Relaxed structures from a DFT study of interstitial Cu at the Al core of the 30° Shockley partial in AlAs (F-43m)

They can include metastable forms and reference structures, such as a clean host or a free molecule. Learned potentials proposed many of the starting structures, and made any amorphous part.

The defect in the dipole's cell (Al288As288Cu, charge -1), relaxed in r2SCAN:
577
Lattice="21.4726 -19.6914 0.9582 20.3661 19.6914 -0.876 0 0 16.0645" pbc="T T T"
As 12.511 9.405 -0.382
Al 14.849 10.213 -0.258
Al 28.773 10.251 -0.307
As 17.216 6.134 -0.213
As 24.189 6.137 -0.178
Al 19.538 6.949 -0.178
Al 26.499 6.956 -0.23
As 19.515 9.408 -0.187
As 26.47 9.408 -0.23
Al 21.837 10.227 -0.18
As 14.878 12.682 -0.229
Al 17.212 13.502 -0.151
Al 24.16 13.51 -0.166
As 21.841 12.685 -0.14
As 17.265 15.964 -0.06
As 24.184 15.965 -0.084
Al 19.599 16.803 -0.033
Al 26.885 -2.863 0.205
As 31.661 -3.614 0.329
Al 13.011 -2.918 0.258
As 29.343 -6.949 0.38
Al 10.754 -6.302 0.466
Al 31.688 -6.148 0.49
As 10.778 -3.898 0.472
As 8.406 -7.005 0.605
Al 6.128 -2.882 0.738
Al 34.155 -2.875 0.818
As 6.181 -0.42 0.945
Al 3.933 0.429 0.993
Cu 32.139 -1.336 1.072
As 41.221 -0.424 1.077
Al 38.944 0.421 1.136
As 34.299 -0.367 1.234
As 4.233 2.881 1.221
Al 6.611 3.646 1.303
As 6.656 6.122 1.385
Al 34.555 3.762 1.481
As 34.589 6.205 1.525
Al 9.002 6.911 1.547
As 32.233 3.067 1.629
Al 11.346 10.239 1.606
As 11.439 2.799 1.654
As 13.706 6.127 1.699
Al 29.952 7.019 1.659
As 29.941 9.457 1.681
As 9.603 -0.633 1.78
Al 13.757 3.659 1.771
Al 27.716 3.69 1.827
As 20.711 6.136 1.837
As 27.663 6.146 1.773
Al 16.035 6.943 1.783
Al 23.025 6.955 1.83
As 16.023 9.407 1.763
As 22.997 9.41 1.824
Al 18.351 10.223 1.819
Al 25.313 10.23 1.786
As 25.31 12.682 1.824
As 30.038 -0.436 1.908
As 18.464 2.862 1.879
As 25.418 2.863 1.891
Al 20.775 3.679 1.894
As 18.365 12.685 1.858
Al 20.691 13.508 1.877
Al 23.054 16.806 1.944
As 16.341 -0.421 2.047
As 23.26 -0.42 2.041
Al 11.805 0.369 2.005
Al 18.625 0.408 2.026
Al 25.558 0.41 2.004
As 20.732 15.967 1.963
As 18.744 -16.811 2.214
Al 21.066 -15.982 2.179
Al 21.139 -6.148 2.25
As 21.081 -3.691 2.179
Al 16.446 -2.876 2.189
Al 23.392 -2.874 2.18
As 21.137 -13.522 2.251
Al 16.533 -12.682 2.312
Al 23.464 -12.706 2.261
As 16.533 -10.23 2.339
As 23.487 -10.245 2.283
Al 18.847 -9.417 2.288
Al 25.817 -9.442 2.331
As 18.825 -6.962 2.27
As 25.805 -6.978 2.295
Al 14.193 -6.169 2.335
As 14.16 -3.718 2.272
As 28.057 -3.709 2.262
Al 30.369 -2.9 2.332
Al 28.131 -6.17 2.368
Al 9.597 -3.021 2.428
Al 32.2 0.777 2.4
As 30.494 -10.291 2.464
Al 11.908 -9.471 2.456
As 11.907 -7.043 2.472
As 32.848 -6.961 2.53
Al 7.255 -6.183 2.631
Al 35.197 -6.184 2.734
As 7.266 -3.739 2.703
As 35.254 -3.72 2.841
Al 37.606 -2.888 2.922
Al 7.556 0.331 2.909
As 2.777 -0.422 2.969
Al 0.511 0.423 3.029
As 37.79 -0.428 3.127
Al 35.51 0.405 3.301
As 7.831 2.787 3.297
As 35.657 2.874 3.462
Al 10.2 3.569 3.611
As 10.182 6.065 3.581
Al 33.435 7.023 3.554
As 12.515 9.409 3.638
Al 31.142 3.859 3.687
As 31.103 6.283 3.671
Al 12.509 6.926 3.686
Al 28.78 10.26 3.704
As 14.96 2.858 3.816
As 28.897 2.868 3.823
As 17.218 6.137 3.805
As 24.191 6.14 3.837
Al 19.54 6.95 3.84
Al 26.5 6.968 3.784
As 19.519 9.41 3.828
As 26.473 9.42 3.784
Al 14.851 10.221 3.762
Al 21.84 10.23 3.836
As 14.876 12.689 3.797
Al 24.166 13.515 3.845
As 21.945 2.86 3.914
Al 17.277 3.677 3.869
Al 24.249 3.684 3.891
As 21.847 12.688 3.874
Al 17.211 13.507 3.87
As 24.203 15.97 3.92
As 26.714 -0.418 4.035
Al 15.153 0.402 4.026
Al 22.078 0.404 4.032
Al 29.012 0.403 4.017
As 17.266 15.969 3.97
Al 19.602 16.805 3.991
As 12.879 -0.435 4.082
As 19.779 -0.415 4.054
As 22.21 -16.808 4.177
Al 17.604 -15.986 4.241
Al 24.551 -15.985 4.19
As 17.599 -3.688 4.212
As 24.573 -3.696 4.21
Al 19.903 -2.87 4.175
As 17.668 -13.524 4.306
As 24.624 -13.522 4.268
Al 19.986 -12.703 4.269
Al 26.968 -12.732 4.34
As 26.995 -10.258 4.349
As 20.003 -10.243 4.293
Al 22.323 -9.427 4.29
As 15.348 -6.961 4.348
As 22.309 -6.967 4.265
Al 24.63 -6.156 4.29
Al 17.656 -6.142 4.278
Al 12.979 -2.891 4.263
Al 26.888 -2.869 4.252
Al 15.373 -9.411 4.357
As 29.34 -6.961 4.398
As 31.694 -3.608 4.384
As 13.064 -10.229 4.464
Al 29.33 -9.445 4.451
Al 10.734 -6.203 4.468
Al 31.667 -6.103 4.499
As 10.717 -3.773 4.457
As 8.411 -6.991 4.616
Al 6.15 -2.866 4.744
Al 34.074 -2.863 4.837
As 6.235 -0.407 4.872
Al 3.973 0.423 4.958
Al 32.275 0.689 4.97
As 41.212 -0.422 5.116
Al 38.92 0.413 5.178
As 4.249 2.877 5.224
As 34.394 -0.454 5.295
Al 6.632 3.63 5.299
As 6.664 6.112 5.387
Al 34.568 3.776 5.496
As 34.595 6.216 5.539
Al 9.006 6.912 5.559
Al 11.344 10.249 5.623
As 9.457 -0.551 5.743
As 11.434 2.807 5.681
As 32.276 3.027 5.668
As 13.706 6.131 5.719
Al 29.948 7.045 5.697
As 29.937 9.483 5.708
Al 13.747 3.662 5.793
Al 27.711 3.7 5.818
As 27.662 6.158 5.784
Al 16.034 6.945 5.799
Al 23.025 6.955 5.846
As 16.026 9.409 5.779
As 22.999 9.411 5.84
Al 18.354 10.226 5.834
Al 25.314 10.235 5.803
As 25.31 12.686 5.839
As 18.458 2.862 5.899
As 25.414 2.865 5.9
Al 20.772 3.677 5.913
As 20.71 6.135 5.855
As 18.375 12.687 5.872
Al 20.701 13.513 5.892
As 30.281 -0.373 5.99
Al 18.592 0.407 6.044
Al 25.532 0.409 6.023
As 20.756 15.972 5.977
Al 23.084 16.811 5.954
As 16.29 -0.41 6.074
As 23.24 -0.422 6.052
Al 11.636 0.356 6.054
As 18.741 -16.816 6.233
Al 21.065 -15.986 6.196
As 21.075 -3.691 6.194
Al 16.416 -2.865 6.208
Al 23.386 -2.876 6.197
As 21.14 -13.525 6.268
Al 16.537 -12.676 6.329
Al 23.467 -12.706 6.278
As 23.493 -10.243 6.299
Al 18.848 -9.415 6.305
Al 25.823 -9.433 6.344
As 18.823 -6.96 6.285
As 25.819 -6.966 6.31
Al 21.136 -6.147 6.266
As 14.12 -3.687 6.295
As 28.119 -3.674 6.281
Al 30.445 -2.814 6.327
As 16.535 -10.225 6.354
Al 14.172 -6.138 6.355
Al 28.147 -6.143 6.381
Al 9.544 -2.852 6.442
As 30.496 -10.292 6.479
Al 11.889 -9.405 6.479
As 11.866 -6.957 6.497
As 32.838 -6.957 6.534
Al 7.253 -6.171 6.641
As 7.265 -3.735 6.712
Al 35.181 -6.169 6.756
As 35.225 -3.704 6.858
Al 37.582 -2.882 6.943
Al 7.547 0.372 6.879
As 2.86 -0.416 6.979
Al 0.573 0.417 7.04
As 37.759 -0.422 7.181
Al 35.47 0.44 7.325
As 7.809 2.821 7.323
As 35.663 2.896 7.482
Al 10.181 3.583 7.621
As 10.179 6.076 7.6
Al 33.427 7.019 7.562
Al 31.112 3.784 7.681
As 31.11 6.229 7.675
Al 12.507 6.929 7.704
As 12.515 9.411 7.654
Al 28.776 10.284 7.727
As 14.947 2.858 7.837
As 28.851 2.893 7.831
As 17.214 6.134 7.822
Al 26.501 6.968 7.802
As 19.52 9.411 7.845
As 26.475 9.424 7.802
Al 14.85 10.221 7.776
As 14.879 12.688 7.804
Al 29.012 0.446 7.928
As 21.949 2.86 7.931
Al 17.267 3.673 7.888
Al 24.255 3.685 7.908
As 24.191 6.141 7.854
Al 19.537 6.95 7.856
Al 21.841 10.233 7.853
As 21.853 12.692 7.892
Al 17.214 13.506 7.881
Al 24.174 13.522 7.864
As 24.218 15.979 7.944
As 26.722 -0.412 8.025
Al 22.073 0.404 8.046
As 17.275 15.966 7.972
Al 19.613 16.803 7.998
As 12.781 -0.418 8.131
As 19.773 -0.416 8.059
Al 15.082 0.402 8.064
As 22.225 -16.811 8.187
Al 24.565 -15.991 8.195
As 17.589 -3.689 8.219
As 24.581 -3.693 8.219
Al 19.894 -2.871 8.187
Al 26.899 -2.863 8.249
Al 17.609 -15.982 8.261
As 17.673 -13.522 8.322
As 24.631 -13.527 8.281
Al 19.99 -12.702 8.285
Al 26.972 -12.729 8.341
As 20.007 -10.242 8.307
Al 22.327 -9.426 8.304
As 22.312 -6.966 8.278
Al 24.633 -6.153 8.302
Al 17.65 -6.143 8.289
Al 12.934 -2.865 8.298
As 26.997 -10.256 8.359
Al 15.367 -9.411 8.368
As 15.341 -6.96 8.353
As 29.341 -6.959 8.412
As 31.693 -3.606 8.4
As 13.055 -10.225 8.462
Al 29.331 -9.441 8.462
Al 10.693 -6.1 8.508
Al 31.668 -6.095 8.507
As 10.632 -3.642 8.514
As 8.4 -6.967 8.639
Al 6.177 -2.877 8.762
Al 34.047 -2.824 8.858
As 6.36 -0.419 8.9
Al 4.066 0.415 8.986
As 41.255 -0.426 9.114
Al 38.969 0.413 9.171
As 4.253 2.877 9.241
As 34.204 -0.379 9.265
Al 6.613 3.674 9.309
As 6.659 6.144 9.402
Al 34.544 3.758 9.515
As 34.587 6.203 9.547
Al 9.005 6.922 9.577
Al 11.346 10.254 9.638
As 11.402 2.792 9.696
As 32.236 3.028 9.669
As 13.697 6.119 9.738
Al 29.952 7.033 9.693
As 29.938 9.474 9.712
Al 13.726 3.645 9.812
As 27.663 6.155 9.803
Al 16.027 6.939 9.816
As 16.022 9.405 9.794
Al 25.314 10.238 9.82
As 30.078 -0.43 9.949
As 18.457 2.86 9.913
As 25.419 2.864 9.92
Al 20.77 3.677 9.927
Al 27.717 3.697 9.858
As 20.709 6.135 9.87
Al 23.024 6.956 9.862
As 22.999 9.412 9.857
Al 18.351 10.224 9.85
As 18.372 12.687 9.888
As 25.312 12.691 9.861
Al 20.699 13.513 9.908
Al 18.593 0.404 10.048
Al 25.554 0.409 10.028
As 20.754 15.973 9.994
Al 23.083 16.813 9.973
As 16.297 -0.417 10.07
As 23.256 -0.421 10.059
As 18.757 -16.816 10.245
Al 21.077 -15.988 10.208
As 21.077 -3.692 10.201
Al 16.412 -2.87 10.217
Al 23.388 -2.876 10.204
Al 11.591 0.35 10.164
As 21.145 -13.527 10.282
Al 16.53 -12.683 10.341
Al 23.471 -12.709 10.291
As 23.492 -10.247 10.314
Al 18.847 -9.418 10.316
As 18.824 -6.963 10.293
As 25.811 -6.975 10.324
Al 21.138 -6.149 10.277
As 14.115 -3.696 10.298
As 28.093 -3.694 10.294
Al 30.41 -2.834 10.325
Al 32.206 0.676 10.326
As 16.534 -10.232 10.362
Al 25.821 -9.439 10.356
Al 28.136 -6.155 10.392
Al 14.172 -6.145 10.364
As 30.497 -10.283 10.495
Al 11.887 -9.407 10.476
As 11.863 -6.959 10.485
As 32.841 -6.952 10.545
Al 9.562 -2.843 10.635
Al 7.256 -6.164 10.672
Al 35.185 -6.167 10.758
As 7.271 -3.725 10.754
As 35.242 -3.703 10.844
Al 37.599 -2.888 10.944
As 2.876 -0.412 10.984
Al 7.49 0.403 10.969
Al 0.58 0.416 11.05
As 37.81 -0.433 11.155
Al 35.515 0.375 11.248
As 9.649 -0.522 11.281
As 7.767 2.856 11.332
As 35.663 2.854 11.479
Al 10.152 3.571 11.634
As 10.172 6.069 11.618
Al 33.43 7.017 11.566
Al 31.14 3.84 11.706
As 31.101 6.269 11.695
Al 12.5 6.923 11.721
As 12.512 9.409 11.669
Al 28.778 10.259 11.741
As 17.213 6.132 11.838
Al 26.498 6.969 11.814
As 26.471 9.42 11.817
Al 14.848 10.22 11.791
As 14.875 12.69 11.816
As 14.951 2.843 11.85
As 21.945 2.858 11.943
As 28.887 2.868 11.853
Al 17.267 3.672 11.904
Al 24.248 3.683 11.919
As 24.19 6.139 11.868
Al 19.536 6.948 11.872
As 19.517 9.408 11.861
Al 21.838 10.23 11.869
As 21.847 12.688 11.908
Al 17.211 13.505 11.898
Al 24.166 13.517 11.883
Al 22.081 0.403 12.05
Al 28.983 0.393 11.983
As 17.27 15.968 11.99
As 24.203 15.974 11.967
Al 19.606 16.806 12.013
As 19.785 -0.418 12.061
As 26.687 -0.42 12.068
Al 15.167 0.389 12.095
As 22.225 -16.812 12.206
Al 24.564 -15.992 12.214
As 17.599 -3.694 12.222
As 24.567 -3.701 12.234
Al 19.901 -2.872 12.196
As 12.896 -0.443 12.165
Al 17.602 -15.992 12.266
As 17.67 -13.529 12.333
As 24.63 -13.527 12.298
Al 19.988 -12.707 12.297
As 20.004 -10.246 12.321
Al 22.324 -9.43 12.318
As 22.308 -6.97 12.294
Al 24.63 -6.16 12.318
Al 17.656 -6.147 12.298
Al 12.977 -2.891 12.33
Al 26.88 -2.869 12.259
Al 26.969 -12.721 12.363
As 26.996 -10.249 12.379
Al 15.373 -9.418 12.377
As 15.349 -6.969 12.357
As 29.342 -6.955 12.425
As 31.699 -3.595 12.398
As 13.062 -10.234 12.456
Al 29.331 -9.438 12.479
Al 10.731 -6.204 12.546
Al 31.667 -6.088 12.512
As 10.709 -3.776 12.581
As 8.408 -6.993 12.657
Al 6.154 -2.873 12.786
Al 34.074 -2.855 12.845
Al 32.271 0.682 12.911
As 6.272 -0.41 12.953
Al 4.001 0.421 13.034
As 41.233 -0.42 13.123
Al 38.939 0.414 13.189
As 34.397 -0.448 13.281
As 4.237 2.881 13.269
Al 6.598 3.678 13.333
As 6.653 6.146 13.427
Al 34.566 3.764 13.503
As 34.593 6.207 13.553
Al 9.002 6.92 13.593
As 11.384 2.758 13.704
As 32.277 3.005 13.684
Al 29.947 7.028 13.721
As 29.939 9.463 13.736
Al 11.344 10.251 13.653
Al 13.722 3.621 13.823
Al 27.704 3.698 13.839
As 13.689 6.1 13.75
As 27.657 6.153 13.815
Al 16.021 6.929 13.83
As 16.017 9.397 13.808
Al 25.31 10.224 13.837
As 18.468 2.861 13.927
As 25.409 2.863 13.932
Al 20.777 3.678 13.943
As 20.711 6.135 13.886
Al 23.025 6.952 13.877
As 22.994 9.407 13.873
Al 18.347 10.218 13.866
As 18.367 12.68 13.903
As 25.301 12.674 13.877
Al 20.692 13.508 13.924
As 30.271 -0.362 13.989
Al 25.518 0.408 14.05
As 20.739 15.968 14.009
Al 23.063 16.809 13.992
As 16.374 -0.428 14.089
As 23.231 -0.425 14.081
Al 11.593 0.31 14.132
Al 18.648 0.407 14.068
Al 21.07 -15.987 14.223
As 21.074 -3.694 14.218
Al 16.45 -2.882 14.235
Al 23.383 -2.878 14.221
As 18.746 -16.815 14.259
As 21.141 -13.525 14.298
Al 23.469 -12.707 14.307
As 23.492 -10.243 14.331
Al 18.846 -9.419 14.331
As 18.822 -6.964 14.31
As 25.818 -6.968 14.343
Al 21.135 -6.15 14.293
As 14.164 -3.727 14.313
As 28.095 -3.676 14.299
Al 30.403 -2.798 14.298
Al 16.535 -12.682 14.352
As 16.534 -10.231 14.377
Al 25.823 -9.435 14.377
Al 14.197 -6.175 14.381
Al 28.146 -6.143 14.404
As 30.495 -10.284 14.512
Al 11.907 -9.475 14.493
As 11.911 -7.049 14.502
As 32.84 -6.947 14.556
Al 9.561 -3.023 14.642
Al 7.245 -6.2 14.683
Al 35.19 -6.181 14.78
As 7.238 -3.761 14.769
As 35.244 -3.713 14.854
Al 37.597 -2.881 14.963
As 2.819 -0.417 15.013
Al 7.345 0.405 15.032
Al 0.542 0.421 15.067
As 37.77 -0.421 15.194
As 9.534 -0.625 15.259
Al 35.487 0.446 15.275
As 7.771 2.838 15.351
As 35.66 2.898 15.503
As 10.172 6.062 15.632
Al 33.435 6.99 15.588
Al 10.168 3.566 15.652
Al 31.107 3.774 15.682
As 31.111 6.216 15.702
Al 12.502 6.919 15.732
Al 28.994 0.452 15.909
As 14.962 2.846 15.86
As 28.844 2.894 15.857
Al 17.277 3.674 15.914
Al 24.255 3.683 15.939
As 21.951 2.859 15.964
As 12.957 -0.464 16.092
As 19.796 -0.418 16.1
As 26.711 -0.412 16.057
Al 15.209 0.394 16.07
Al 22.087 0.404 16.085
As 22.214 -16.809 16.225
Al 24.553 -15.985 16.238
Al 19.911 -2.873 16.22
Al 17.609 -15.98 16.285
As 24.626 -13.522 16.317
Al 19.987 -12.701 16.314
As 20.002 -10.241 16.338
Al 22.323 -9.426 16.335
As 22.307 -6.966 16.31
Al 17.662 -6.152 16.322
Al 24.63 -6.156 16.334
As 17.611 -3.698 16.252
As 24.571 -3.695 16.251
As 17.669 -13.52 16.351
Al 26.968 -12.727 16.39
As 26.996 -10.252 16.399
Al 15.373 -9.429 16.399
As 15.357 -6.98 16.387
As 13.067 -10.262 16.492
Al 29.332 -9.441 16.497
